r2SCAN+rVV10 run on orthorhombic ZrGe2(010)/cubic Co2FeGa(110) finished: minimum distance across the interface d_min = 2.38 angstrom
r2SCAN+rVV10 with HSE06 band edges run on monoclinic ZrSe3(001)/tetragonal ZrO2(001) heterostructure finished: valence band offset (ZrSe3 relative to ZrO2) = 2.83 eV, conduction band offset (ZrSe3 relative to ZrO2) = -1.92 eV
r2SCAN+rVV10 run on Fm-3m Cu(110) on F-43m ZnTe(110) (remark: this method failed a lab check: work of separation) finished: interface separation energy = 1.56 J/m^2
r2SCAN+rVV10 with HSE06 band edges run on orthorhombic BaPdS2(110)/hexagonal WS2(0001) heterostructure finished: valence band offset (BaPdS2 relative to WS2) = 0.560 eV, conduction band offset (BaPdS2 relative to WS2) = 0.259 eV
r2SCAN+rVV10 run on cubic Nb(110)/cubic RuSi(110) (remark: this method failed a lab check: work of separation) finished: interface separation energy = 4.67 J/m^2
r2SCAN+rVV10 run on tetragonal ThOSe(001)/trigonal La2O2S(0001), fit 2 finished: interface separation energy = 0.375 J/m^2, minimum distance across the interface d_min = 3.10 angstrom, interfacial dipole = 0.320 eV
DFT (r2SCAN) run on ThTiGe3 (P63/mmc) finished: density ρ = 8.35 g/cm³, signed distance to the hull of all other phases (positive above) = -16 meV atom⁻¹, cohesive energy = 5.14 eV atom⁻¹, density of states at the Fermi level = 0.53 per eV per atom
r2SCAN+rVV10 run on Cmcm La3TaO7(100) on P4/nmm WO3(001) finished: interface separation energy = 0.590 J/m^2, minimum distance across the interface d_min = 2.68 angstrom, interfacial dipole = -3.47 eV
r2SCAN+rVV10 with HSE06 band edges run on tetragonal Cu2CdGeTe4(103)/hexagonal MoS2(0001) heterostructure finished: valence band offset (Cu2CdGeTe4 relative to MoS2) = 0.894 eV, conduction band offset (Cu2CdGeTe4 relative to MoS2) = -0.0272 eV
r2SCAN+rVV10 run on cubic Co2MnGe(111)/hexagonal YSF(0001) finished: minimum distance across the interface d_min = 1.91 angstrom, interfacial dipole = -0.524 eV
DFT (r2SCAN) run on Mg4OSe3 (#31) finished: magnetization M = 0.0 μB per atom
r2SCAN+rVV10 run on tetragonal CuGaSe2(101)/trigonal Ho2O2Se(0001), fit 2 finished: interface separation energy = 0.501 J/m^2, minimum distance across the interface d_min = 1.94 angstrom, interfacial dipole = 0.773 eV
r2SCAN+rVV10 run on Pm-3m FeNi3(110) on Pmc21 ScAlN2(110) [wurtzite (10-10)] (remark: this method failed a lab check: work of separation) finished: interface separation energy = 2.64 J/m^2
r2SCAN+rVV10 run on hexagonal Mo2GaC(0001)/tetragonal ZnGeP2(101) (remark: this method failed a lab check: work of separation) finished: interface separation energy = 3.11 J/m^2
HSE06 with r2SCAN's spin-orbit shift run on Ca(OH)2/SbI3 vdW heterojunction finished: computed Eg(SbI3) = 2.42 eV, computed Eg(Ca(OH)2) = 5.13 eV
r2SCAN with HSE06 band edges run on CdZnTe2(110) contacted by CoSi (remark: this method failed a lab check: a barrier's change between two contacts on one III–V crystal; this method failed a lab check: a barrier's change between two nitrides or other such compounds on Si or Ge) finished: n-type barrier height = 0.469 eV, p-type barrier height = 1.01 eV